First-principles data

Calculations on GaN (wurtzite), B content 4.17% of cation sites ((0001) film, biaxial strain ε = -2%, one Ga46B2N48 quasirandom cell, no domain walls) with r²SCAN+rVV10 (remark: this method missed its lab check) yield a piezoelectric constant d33,f of a clamped film (along its normal) of 1.10 pm/V.
With rev-vdW-DF2 on r²SCAN+rVV10 geometries, we obtain for one Ag atom on free-standing pristine monolayer 1H-MoSe2 (remark: not checked against measurements) a barrier to pass through the sheet from where it lands of 4.17 eV.
With transition-state theory on HSE06-D3(BJ)//r²SCAN+rVV10, we obtain for MoF6 adsorbed on a full inhibitor layer of bis(dimethylamino)dimethylsilane (bound by SiMe2(NMe2)2 + H* → SiC4H12N* + C2H7N; 1.8 per nm²), less one molecule per cell, on a-Al2O3 with an OH site density of 7.2 sites/nm² (surface cell area 1.11 nm², p = 10 Pa) (remark: not checked against measurements; one patch of a glass that a learned potential made; the slab has a lower form; with estimated vibrations) a log10 of the equilibrium fractional coverage by the intact molecule, ignoring reactions (400 °C) of -6.2.
With HISS, we obtain for O-vacancy defect near the interface of an amorphous Al2O3 film on amorphous In3GaZn2O8 (0.4 Å into the amorphous Al2O3 from interface 2, total charge +2, reaction: H in the O vacancy + H on a nearby anion → the vacancy + H2) (remark: one path at one site in one model; not checked against measurements) a forward barrier of 0.84 eV, a reverse barrier of 0.39 eV and a reaction energy (final less initial state) of 0.45 eV.
With CCSD(T)//ωB97X-D3(BJ), we obtain for cleavage of the PH2–NH2 bond in gas-phase PH2(NH2) (remark: not checked against measurements) a bond dissociation energy at 0 K of 3.16 eV.
With PBEsol (partly with r²SCAN force constants) + T-matrix and Boltzmann transport, we obtain for Te incorporated on the C sublattice in 4H-SiC (defects of charge +2 on quasi-cubic C sites of the 4H lattice, mean over crystal directions, ignoring scattering by free carriers) (remark: the same calculation in r2SCAN missed its lab check on dopants that give free carriers; the defect's scattering is probably a little low; from a small supercell, whose images affect the defect strongly) a lattice thermal conductivity at 300 K (1e17 defects/cm³) of 419 W/(m K), a lattice thermal conductivity at 300 K (1e18 defects/cm³) of 383 W/(m K), a lattice thermal conductivity at 300 K (1e19 defects/cm³) of 285 W/(m K) and a lattice thermal conductivity at 300 K (1e20 defects/cm³) of 132 W/(m K).
Calculations on Si(100) 2×1 with both atoms of every dimer bearing one H, after 5.1 HF per nm² have adsorbed (simulation cell with a 1.18 nm² cross-section parallel to the surface) with r²SCAN+rVV10 (remark: a rebuilt layer, which a real surface needn't reach; from a provisional projection) yield a mean H-Si ICOHP (added H bonded to 1 Si) of -6.08 eV and a mean H-Si bond order ICOBI (added H bonded to 1 Si) of 0.96.
With r²SCAN-D4/SMD//B3LYP-D4 with 12 explicit outer waters, we obtain for the aqueous complexation of the [Cu(H2O)4]⁺ cation by the C2H2N3⁻ anion to produce [Cu(C2H3N3)(OH)] + 3 H2O (ligand, in any protonation state: 1,2,4-triazole) (remark: the same calculation in ωB97M-V/SMD missed its lab check; the method's mean absolute error on like measurements is 1.9 log units) a log10 of the binding constant at 25 °C of 8.4.
Calculations on an Al atom (bonded to 3 Br, and to O of the surface) of intact adsorbed AlBr3 on α-cristobalite SiO2(101) with 4.9 single silanols per nm² (coverage 0.61 per nm²) with r²SCAN ΔSCF on r²SCAN+rVV10 geometries (remark: not checked against measurements) yield a core-level Al 2p3/2 binding-energy shift (relative to Al bonded to 3 Br in gaseous AlBr3) of -1.33 eV, an initial-state part of the Al 2p3/2 shift (relative to Al bonded to 3 Br in gaseous AlBr3) of -0.74 eV and a final-state (screening) part of the Al 2p3/2 shift (relative to Al bonded to 3 Br in gaseous AlBr3) of -0.59 eV.
With HSE06 on r²SCAN geometries, we obtain for a Zn atom (bonded to 4 O; 3.26 Å from the defect) at an O vacancy holding one H (charge +1; as H on metal; the missing O was bonded to 2 In and 2 Zn; nearest metals Zn at 2.0 Å, Zn at 2.1 Å, In at 2.1 Å, In at 2.4 Å and Zn at 3.4 Å) in a-In-Zn-O (cation ratio In:Zn = 1:2) (remark: such values missed their lab check; a learned potential made the glass) a quadrupole coupling C_Q of ⁶⁷Zn of 22.8 MHz.
With PBEsol + Boltzmann transport with electron-phonon scattering, we obtain for B2 HfRu [Pm-3m] (remark: the same calculation in r2SCAN missed its lab check on Hall coefficients for a constant mean free path) an ordinary weak-field Hall coefficient at 295 K (negative if electron-like) of 11.6 ×10⁻¹⁰ m³/C and a phonon-limited Hall mobility at 295 K of 220 cm²/(V s).
With r2SCAN, we obtain for Ga_As at the As core of the 30° Shockley partial dislocation in GaAs [#216] (Burgers vector 1/6⟨112⟩, line along ⟨110⟩, glide plane (111), core structure: glide set, with its core atoms paired along the line, one defect per 16.0 Å of line) (remark: this method missed its lab check in Si; includes the potential of a charged line, which depends on the cell) a binding energy to the dislocation (positive if they attract, charge -1) of 1.21 eV and a binding energy to the dislocation (positive if they attract, charge -2) of 1.21 eV.
With r2SCAN, we obtain for (111) cleavage of TiC [#225] (split across an interplanar gap of 1.25 Å, exposing carbon on one face and titanium on the opposite face) (remark: r2SCAN probably overstates the clean faces' magnetism) a rigid separation energy (at a rigid opening of 0.15 Å) of 0.284 J/m², a rigid separation energy (at a rigid opening of 0.3 Å) of 1.016 J/m², a rigid separation energy (at a rigid opening of 0.45 Å) of 2.035 J/m², a rigid separation energy (at a rigid opening of 0.6 Å) of 3.199 J/m², a rigid separation energy (at a rigid opening of 0.69 Å) of 3.923 J/m² and a rigid separation energy (at a rigid opening of 0.8 Å) of 4.805 J/m².
With r2SCAN, we obtain for an O atom (bonded to 1 In and 2 Ga; 2.78 Å from the defect) at an O vacancy holding one H (charge +1; as H on metal; the missing O was bonded to 1 In and 3 Ga; nearest metals Ga at 1.8 Å, In at 2.0 Å, Ga at 2.5 Å, Ga at 2.7 Å and Ga at 3.0 Å) in amorphous In-Ga oxide (In:Ga = 1:1) (remark: such values missed their lab check; a learned potential made the glass; the sign means little, as η is near 1) a quadrupole coupling C_Q of ¹⁷O of 5.21 MHz and a field-gradient asymmetry η of 1.
With PBEsol, we obtain for Rh2B [Pnma] (r2SCAN structure, axes b < a < c) a mean Fermi velocity of 2.56 ×10⁵ m/s.
With r²SCAN-D4//PBE0-D3(BJ), we obtain for the gas-phase reaction Ga(NMe2) → GaH + MeN=CH2 (remark: not checked against measurements) a reaction enthalpy at 298 K of 186.2 kJ/mol.